At the HSE06 on r²SCAN geometries level, an In atom (bonded to 6 O; 3.66 Å from the defect) at an O vacancy with one H 4.3 Å away (charge -1; as H on metal; the missing O was bonded to 2 In and 1 Ga; the metals nearest to the vacant site are In at 1.8 Å, In at 2.0 Å, In at 2.2 Å, In at 2.3 Å and In at 3.8 Å) in amorphous In-Ga oxide (In:Ga = 2:1) (remark: such values missed their lab check, which had only other elements; a learned potential made the glass; it may ionize in a larger cell; metals trap two of the electrons, and in HSE06 such forms are almost never as stable as charge +1; the sign means little, as η is near 1) shows an indium-115 quadrupolar coupling C_Q of -181 MHz. According to r²SCAN with semicore states, an In atom (bonded to 5 O at 2.06 to 2.26 Å) in amorphous In2O3 (defect-free, quenched sample 6) (remark: such values missed their lab check, which had only other elements; a learned potential made the glass) has an indium-115 quadrupolar coupling C_Q of 103 MHz. According to DFT-r2SCAN, an In atom (bonded to 5 O; 3.70 Å from the defect) at an O vacancy holding one H (charge -1; as H on metal; the missing O was bonded to 1 In, 1 Ga and 2 Zn; nearest metals Ga at 1.8 Å, Zn at 1.8 Å, In at 2.4 Å, Zn at 2.4 Å and Ga at 2.6 Å) in amorphous indium gallium zinc oxide with an atomic ratio of In:Ga:Zn = 3:2:1 (remark: such values missed their lab check, which had only other elements; a learned potential made the glass; it may ionize in a larger cell; metals trap two of the electrons, and in HSE06 such forms are almost never as stable as charge +1) has an indium-115 quadrupolar coupling C_Q of 126 MHz and an EFG tensor asymmetry of 0.80. At the LAK on r²SCAN geometries level, an In atom (bonded to 5 O at 2.09 to 2.23 Å) in amorphous indium gallium zinc oxide with an atomic ratio of In:Ga:Zn = 3:1:1 (no defects, quench #5) (remark: such values missed their lab check, which had only other elements; a learned potential made the glass) shows an indium-115 quadrupolar coupling C_Q of -211 MHz.